DFT results

formula  space group  functional  remark  result
Cu3V3C  Fd-3m  DFT (PBE)  -  volume 11.9 Å³/atom
Ca2Sb  I4/mmm  PBE+D3  doubtful: it includes the strain energy of another functional's geometry  formation energy -0.97 eV/atom